DFT results

orthorhombic CaPtH4 (space group Immm) / TPSS / cell volume per atom: 10.7 A^3/atom